Calculations on TcTe7S4O27F (P1) (compare: mixture) with RPBE against the same mixture relaxed again yield an E_RPBE(compound) − E_RPBE(competing-phase mixture) of 41 meV/atom.
Calculations on In2Ta3C2 (P-3m1) (compare: mixture) with RPBE against the same mixture relaxed again yield an E_RPBE(compound) − E_RPBE(competing-phase mixture) of 75 meV/atom.
Calculations on ScCaS2 (R-3m) (compare: mixture) with RPBE against the same mixture relaxed again yield an E_RPBE(compound) − E_RPBE(competing-phase mixture) of 54 meV/atom.
Calculations on Ta8Ba7O24 (Pm-3m) (compare: mixture) with RPBE against the same mixture relaxed again yield an E_RPBE(compound) − E_RPBE(competing-phase mixture) of 43 meV/atom.
With RPBE against the same mixture relaxed again, we obtain for SnPd (Pnma) (compare: mixture) an E_RPBE(compound) − E_RPBE(competing-phase mixture) of -39 meV/atom.
Calculations on Zr9N11 (P2/m) (compare: mixture) with RPBE against the same mixture relaxed again yield an E_RPBE(compound) − E_RPBE(competing-phase mixture) of 72 meV/atom.
With RPBE against the same mixture relaxed again, we obtain for hafnium carbodiimide (P4_2/mnm) (compare: mixture) an E_RPBE(compound) − E_RPBE(competing-phase mixture) of 68 meV/atom.
With RPBE against the same mixture relaxed again, we obtain for Ta20N19 (R-3m) (compare: mixture) an E_RPBE(compound) − E_RPBE(competing-phase mixture) of 56 meV/atom.
With RPBE against the same mixture relaxed again, we obtain for Ta2Hf3Ca4N10 (C2/m) (compare: mixture) an E_RPBE(compound) − E_RPBE(competing-phase mixture) of 18 meV/atom.
With RPBE against the same mixture relaxed again, we obtain for In3Ta6C4 (P-6m2) (compare: mixture) an E_RPBE(compound) − E_RPBE(competing-phase mixture) of 64 meV/atom.
Calculations on SnTa4Hf2Sc4C8 (P2/m) (compare: mixture) with RPBE against the same mixture relaxed again yield an E_RPBE(compound) − E_RPBE(competing-phase mixture) of 58 meV/atom.
Calculations on Ga3Pt5 (Cmmm) (compare: mixture) with RPBE against the same mixture yield an E_RPBE(compound) − E_RPBE(competing-phase mixture) of 24 meV/atom.
With RPBE against the same mixture relaxed again, we obtain for ZrNi2Sb (P6_3/mmc) (compare: mixture) an E_RPBE(compound) − E_RPBE(competing-phase mixture) of 23 meV/atom.
Calculations on LiNiN (Pmc21) (compare: mixture) with RPBE against the same mixture yield an E_RPBE(compound) − E_RPBE(competing-phase mixture) of 219 meV/atom.
With RPBE against the same mixture relaxed again, we obtain for Zr21Si6C6N22 (P-3m1) (compare: mixture) an E_RPBE(compound) − E_RPBE(competing-phase mixture) of 38 meV/atom.
With RPBE against the same mixture relaxed again, we obtain for HgPbK2S4 (I-42m) (compare: mixture) an E_RPBE(compound) − E_RPBE(competing-phase mixture) of 106 meV/atom.
Calculations on Mo4Ge3Si5 (P4/nmm) (compare: mixture) with RPBE against the same mixture relaxed again yield an E_RPBE(compound) − E_RPBE(competing-phase mixture) of 25 meV/atom.
With RPBE against the same mixture relaxed again, we obtain for Zr2Hf4K2C3O6 (C2/m) (compare: mixture) an E_RPBE(compound) − E_RPBE(competing-phase mixture) of 36 meV/atom.
Calculations on VZr2ScN4 (I4/mmm) (compare: mixture) with RPBE against the same mixture relaxed again yield an E_RPBE(compound) − E_RPBE(competing-phase mixture) of 78 meV/atom.
Calculations on Al13O20 (C2/m) (compare: mixture) with RPBE against the same mixture relaxed again yield an E_RPBE(compound) − E_RPBE(competing-phase mixture) of 21 meV/atom.
With RPBE against the same mixture relaxed again, we obtain for Fe7Ni8Ge8 (F-43m) (compare: mixture) an E_RPBE(compound) − E_RPBE(competing-phase mixture) of 172 meV/atom.
Calculations on Ru5Si (P-62m) (compare: mixture) with RPBE against the same mixture relaxed again yield an E_RPBE(compound) − E_RPBE(competing-phase mixture) of 176 meV/atom.
Calculations on Hf15Sr16TeO48 (P1) (compare: mixture) with RPBE against the same mixture relaxed again yield an E_RPBE(compound) − E_RPBE(competing-phase mixture) of 21 meV/atom.
Calculations on Zr14CsS12 (Cmmm) (compare: mixture) with RPBE against the same mixture relaxed again yield an E_RPBE(compound) − E_RPBE(competing-phase mixture) of 40 meV/atom.
Calculations on Co2HfB2 (I4/mmm) (compare: mixture) with RPBE against the same mixture relaxed again yield an E_RPBE(compound) − E_RPBE(competing-phase mixture) of -60 meV/atom.
With RPBE against the same mixture relaxed again, we obtain for Ni2IrPt2 (R-3m) (compare: mixture) an E_RPBE(compound) − E_RPBE(competing-phase mixture) of 56 meV/atom.
With RPBE against the same mixture relaxed again, we obtain for ZnCa3O4 (I-43m) (compare: mixture) an E_RPBE(compound) − E_RPBE(competing-phase mixture) of 77 meV/atom.
Calculations on Zr2MoAl3 (P63/mmc) (compare: mixture) with RPBE against the same mixture relaxed again yield an E_RPBE(compound) − E_RPBE(competing-phase mixture) of 41 meV/atom.
With RPBE against the same mixture relaxed again, we obtain for lead hafnium oxide (Pbam) (compare: mixture) an E_RPBE(compound) − E_RPBE(competing-phase mixture) of 21 meV/atom.
With RPBE against the same mixture relaxed again, we obtain for CaPtSiO5 (P-1) (compare: mixture) an E_RPBE(compound) − E_RPBE(competing-phase mixture) of 62 meV/atom.
Calculations on Hf13AuZn14O42 (P1) (compare: mixture) with RPBE against the same mixture relaxed again yield an E_RPBE(compound) − E_RPBE(competing-phase mixture) of 89 meV/atom.
With RPBE against the same mixture relaxed again, we obtain for Al4AgO7 (C2/m) (compare: mixture) an E_RPBE(compound) − E_RPBE(competing-phase mixture) of 49 meV/atom.